With CHGNet 0.3.0 (machine-learned potential), we obtain for the (010) Ti2NbVO8 surface (No. 44) (film thickness 9.8 Å) a surface energy of 0.41 J m⁻².
Calculations on the (001) MgZrN2 surface (No. 62) (film thickness 11.1 Å) with optB86b-vdW (remark: doubtful: it includes the strain energy of another functional's geometry) yield a surface energy of 1.66 J m⁻².
With r2SCAN meta-GGA, we obtain for the (10-10) La3RhNi2Sn3 surface (No. 189) (film thickness 12.8 Å) a surface energy of 1.14 J m⁻².
With MEAM (force field), we obtain for the (110) FePd4 surface (No. 87) (film thickness 8.6 Å) a surface energy of 1.97 J m⁻².
With SevenNet-l3i5 (machine-learned potential), we obtain for the (100) CaZnAl surface (No. 44) (film thickness 4.5 Å) a surface energy of 0.72 J m⁻².
Calculations on the (010) RbCl2F surface (No. 8) (film thickness 4.6 Å) with DFT (PBEsol) yield a surface energy of 0.09 J m⁻².
Calculations on the (10-10) hexagonal sodium phosphide surface (film thickness 8.5 Å) with DFT (PBEsol) yield a surface energy of 0.75 J m⁻².
With r2SCAN meta-GGA, we obtain for the (101) ordered TiIn0.8Ga0.2 surface (No. 123) (film thickness 11.6 Å) a surface energy of 1.67 J m⁻².
With HSE06 hybrid DFT, we obtain for the (110) surface of K2MnH6 (Fm-3m) (8.6 Å film) a surface energy of 0.20 J m⁻².
Calculations on the (11-20) Co2PdNi4 surface (No. 160) (film thickness 6.3 Å) with SevenNet-l3i5 (machine-learned potential) yield a surface energy of 2.26 J m⁻².
With PET-OMat-S (machine-learned potential), we obtain for the (101) Fe3Pt2Pd surface (No. 123) (film thickness 10.4 Å) a surface energy of 2.20 J m⁻².
Calculations on the (110) LaYAgZn surface (No. 216) (film thickness 10.3 Å) with MACE-MPA-0 (machine-learned potential) yield a surface energy of 0.79 J m⁻².
With SCAN, we obtain for the (010) PbSn2Te3 surface (No. 71) (film thickness 12.7 Å) (remark: doubtful: it includes the strain energy of another functional's geometry) a surface energy of 0.18 J m⁻².
With r2SCAN meta-GGA, we obtain for the (10-10) MoNi5 surface (No. 189) (film thickness 11.3 Å) a surface energy of 2.66 J m⁻².
With HSE06 hybrid DFT, we obtain for the (101) C11b Ti2Pd surface (film thickness 5.9 Å) (remark: doubtful: it includes the strain energy of another functional's geometry) a surface energy of 2.22 J m⁻².
With optB86b-vdW, we obtain for the (11-20) CuIrS2 surface (No. 166) (film thickness 3.6 Å) (remark: doubtful: it includes the strain energy of another functional's geometry) a surface energy of 1.00 J m⁻².
Calculations on the (11-20) surface of TlCdSbBr6 (P312) (10.7 Å film) with HSE06 hybrid DFT yield a surface energy of 0.08 J m⁻².
Calculations on the (100) Nb2RhCo2 surface (No. 127) (film thickness 6.7 Å) with r2SCAN meta-GGA yield a surface energy of 2.85 J m⁻².
Calculations on the (001) SrMg2Rh surface (No. 63) (film thickness 8.0 Å) with r2SCAN meta-GGA yield a surface energy of 0.79 J m⁻².
Calculations on the (110) surface of Pd2AuZn (Fm-3m) (8.8 Å film) with r2SCAN meta-GGA yield a surface energy of 1.25 J m⁻².
With DFT (PBEsol), we obtain for the (001) Fe2PdNi6 surface (No. 12) (film thickness 7.1 Å) a surface energy of 2.93 J m⁻².
Calculations on the (001) Sc4CoSb surface (No. 15) (film thickness 12.6 Å) with DFT (PBEsol) yield a surface energy of 1.41 J m⁻².
Calculations on the (001) surface of ZrSnO4 (C2/c) (3.8 Å film) with r2SCAN+rVV10 yield a surface energy of 1.22 J m⁻².
With DFT (PBEsol), we obtain for the (11-20) RuNi2Cu2 surface (No. 166) (film thickness 5.1 Å) a surface energy of 2.52 J m⁻².
Calculations on the (110) YScCu surface (No. 107) (film thickness 14.1 Å) with BLYP (remark: doubtful: it includes the strain energy of another functional's geometry) yield a surface energy of 0.73 J m⁻².
Calculations on the (110) MgZrPd2 surface (No. 225) (film thickness 9.2 Å) with mBEEF yield a surface energy of 1.34 J m⁻².
Calculations on the (001) Fe2Ir surface (No. 12) (film thickness 5.8 Å) with r2SCAN+rVV10 yield a surface energy of 2.98 J m⁻².
With HSE12, we obtain for the (110) Ti5Ru4Rh surface (No. 123) (film thickness 8.6 Å) (remark: doubtful: it includes the strain energy of another functional's geometry) a surface energy of 2.80 J m⁻².
Calculations on the (100) Au8In surface (No. 12) (film thickness 8.6 Å) with DFT (PBEsol) yield a surface energy of 1.10 J m⁻².
With r2SCAN meta-GGA, we obtain for the (110) surface of IrNi3 (P4/mmm) (5.5 Å film) a surface energy of 2.60 J m⁻².
With DFT (PBEsol), we obtain for the (010) surface of Ge5Si3C2 (Imm2) (3.6 Å film) a surface energy of 0.79 J m⁻².
With DFT-LDA, we obtain for the (100) V4Al3 surface (No. 139) (film thickness 6.2 Å) (remark: doubtful: it includes the strain energy of another functional's geometry) a surface energy of 2.58 J m⁻².